First-principles data

## orthorhombic Ir3WO8 in Immm
r²SCAN results
mass density: 11.32 g/cm³
energy of cohesion: 5.60 eV atom⁻¹
electronic DOS g(EF): 0.328 per eV per atom

## monoclinic Co3Sn3As4 in P21/c
r²SCAN+rVV10 results
mass density: 7.86 g/cm³
ΔE vs. competing phases: 36 meV per atom
energy of cohesion: 3.91 eV atom⁻¹
electronic DOS g(EF): 0.29 per eV per atom

## BaFeAs2 in Imm2
r²SCAN results
magnetization M: 0.00 μ_B/atom

## orthorhombic GeIr2O7 in C2221
r²SCAN results
computed band gap: 0.00 eV

## triclinic Sr2ZnI6 in P-1
r²SCAN+rVV10 results
average volume per atom: 41.0 Å3/atom

## rhombohedral Ca3IrO6 in R-3
r²SCAN results
energy gain of the lowest magnetic state found (collinear or noncollinear) over the trial's own order: 0.0 meV per magnetic atom
energy gain of noncollinear order at fixed geometry: 0.0 meV per magnetic atom
noncollinear (NCL) energy gain ΔE vs. the lowest collinear (CL) state: 0.0 meV per magnetic atom
energy gain of noncoplanar order over the lowest coplanar or collinear state: 0.0 meV per magnetic atom
stabilization energy of the lowest collinear or noncollinear state relative to the ferromagnet: 23 meV per magnetic atom
magnetisation with non-collinear order allowed: 0.00 T

## triclinic Li3WO4(OH) in P-1
r²SCAN results
mass density: 5.21 g/cm³
ΔE vs. competing phases: 20 meV per atom
energy of cohesion: 5.11 eV atom⁻¹

## monoclinic LaSbAs2 in Cm
r²SCAN+rVV10 results
magnetization M: 0.00 μ_B/atom

## orthorhombic Mn3Zn2Ge5 in Cmmm
r²SCAN results
maximum magnetic moment on an individual atom: 3.84 μB
net magnetization: 0.01 T
magnitude of the spin polarisation P at the Fermi energy: 6 %
energy change from FM to the most stable non-FM ordering: -76 meV per magnetic atom

## tetragonal ZnCoO2 in P-4m2
r²SCAN+U results
average volume per atom: 11.9 Å3/atom

## eitelite Na2Mg(CO3)2
HSE results
magnetization M: 0.00 μ_B/atom

## triclinic Cs12CrAs14O4I4 in P1, spin-unpolarized
r²SCAN+rVV10 results
mass density: 4.16 g/cm³
energy of cohesion: 3.19 eV atom⁻¹